Computed values

Task: estimate the MS-PBEl result for Nb2RuPt3Si4 (P-4m2) (at 15 GPa).
Answer: volume per atom 14.4 Å^3/atom